Computed values

[harmonic transition-state theory on rev-vdW-DF2] elementary step CH3CO* → CH3* + CO* on Ru(0001) at an O precoverage of 13.8 nm⁻², 1.02 nm² of surface per periodic cell (remark: this method missed its lab check on clean surfaces' barriers; the layer rearranges into a higher form than its reference, and a lower one may exist): log10 of the forward rate constant in s⁻¹ (200 °C) = -0.3, log10 of the forward rate constant in s⁻¹ (300 °C) = 2.0, log10 of the forward rate constant in s⁻¹ (400 °C) = 3.5, log10 of the backward rate constant in s⁻¹ (300 °C, per site at unit coverages) = 5.9
[CCSD(T)//ωB97X-D3(BJ)] exchange reaction MoF6(g) + SiH2Cl2(g) → MoHF5(g) + SiHCl2F(g) (remark: not checked against measurements): reaction enthalpy at 298 K = -35.8 kJ/mol
[HSE06 on r2SCAN geometries] amorphous In-Ga-Zn oxide (In:Ga:Zn = 2:1:2), Zn atom (bonded to 4 O at 1.89 to 2.01 Å), defect-free, quenched sample 1 (remark: such values missed their lab check; a learned potential made the glass): quadrupole coupling C_Q of ⁶⁷Zn = 25.4 MHz
[transition-state theory on ωB97M-V//r2SCAN+rVV10] hydroxylated α-cristobalite SiO2(101) with 4.9 single silanols per nm², reaction O-Hf(OMe)3* + H → O-Hf(OMe)2* + MeOH (ligand's removal by a hydrogen atom; following O-H* + Hf(OMe)4 → O-Hf(OMe)3* + MeOH; the grafted Hf is bonded to one O and one OH of the surface), cell cross-section 1.63 nm² parallel to the surface (remark: not checked against measurements; the products lie above the transition state): log10 of the rate of crossing the barrier in s⁻¹ (from the gas at 1 Torr, per free site, 100 °C) = -2.8, log10 of the rate of crossing the barrier in s⁻¹ (from the gas at 1 Torr, per free site, 200 °C) = -1.2, log10 of the rate of crossing the barrier in s⁻¹ (from the gas at 1 Torr, per free site, 300 °C) = -0.2, log10 of the rate of crossing the barrier in s⁻¹ (from the gas at 1 Torr, per free site, 400 °C) = 0.5